Computed values

Formula  Symmetry  Functional  ΔE_f [eV per atom]
Y₂InN (yttrium indium nitride)  Cmcm  r2SCAN  -1.2
CmPdBi  F4̄3m  r2SCAN+rVV10  -0.9
N₃H  Cc  r2SCAN+rVV10  0.4
In₉SnTe₆ (indium tin telluride)  I4/m  r2SCAN+rVV10  -0.2
Cs2LiScSb2  Ibam  r2SCAN+rVV10  -0.9
IrV₂S₆ (iridium vanadium sulfide)  P1̄  r2SCAN+rVV10  -0.8
NbAu₈Al₂ intermetallic  C2/m  r2SCAN  -0.1
Ra₂Am(BO₃)₂  C2/m  r2SCAN  -2.9
C₁₆H₁₅NO  P1  r2SCAN+rVV10  -0.1
HfZrNi₂Cu₂In₂  P4̄m2  r2SCAN  -0.4
Ca₄La intermetallic  R3̄m  r2SCAN  0.0
CaInBi₂ intermetallic  P4/mmm  r2SCAN+rVV10  -0.4